DFT results

1. transfer of the CH3C(O)CHC(CH2)O ligand from adsorbed Ru(CH3C(O)CHC(CH2)O) to the Ru(10-15) surface, giving Ru* and CH3C(O)CHC(CH2)O*: rev-vdW-DF2 (remark: this method puts whole depositions too far uphill) reaction energy (each species adsorbed separately) 0.31 eV